Simulation summary

ordered GaSe0.5S0.5 in P3m1, #156, 2D sheet, 2-layer stack; PBE+D3(BJ) (remark: doubtful); conduction band minimum below the vacuum level: 4.3 eV
ordered Hf0.5Ti0.5O2(100) slab in I-4m2, #119, 7.8 Å thick; SevenNet-0 (machine-learned potential); surface formation energy: 0.7 J/m2
PtPdSi(100) slab in I-4m2, #119, 10.1 Å thick; PBEsol (remark: doubtful); density of states within about 0.2 eV of the Fermi energy: 0.348 states/eV per atom
Ba3Sr3Pb2O2 in P-4m2, Ca substituting for Sr (12-fold site), 16.7% Ca; PBE; unit cell dimension a: 5.377 Å; lattice constant c: 10.72 Å; average of the 2 shortest interatomic distances from the doping site: 2.522 Å; ΔV_atom/V_atom: -1.067 %
Cu3Al4 in C2/m, #12; r2SCAN; average volume per atom: 14 Å3/atom
NiP2 (nickel diphosphide), (001)-oriented film, around 14 angstroms thick, outermost phosphorus swapped out for sulfur; PBEsol; density of states within about 0.2 eV of the Fermi energy: 0.357 states/eV per atom
orthorhombic SrCuO2(001) slab, 8.0 Å thick; PBE; surface formation energy: 0.7 J/m2
InAlB2Sb4(010) slab in Cm, #8, 6.1 Å thick; PBEsol; average nearest-neighbor distance ⟨dNN⟩: 2.276 Å; extent of the slab's atomic coordinates along the surface normal: 4.889 Å; shortest nearest-neighbor distance: 1.731 Å
rock-salt BaTe in Fm-3m, (110) surface, 5.0 Å film; PBE+D3; IP: 3.9 eV; vs expt.: BaTe (cubic, Fm-3m): ionisation energy 4.8 eV (298 K, photoelectric threshold)
ordered Ge0.125Si0.875 in R3m, #160, neutral Si vacancy defect (site 4 of 7), Ge-rich limit, 32-atom supercell; LDA; formation enthalpy: 3.2 eV
omega-phase titanium(11-20) slab, 4.6 Å thick; LDA; density of states within about 0.2 eV of the Fermi energy: 2.212 states/eV per atom
YSc2Al3N6 in Cm, #8; r2SCAN; CBM effective mass: 0.54 mₑ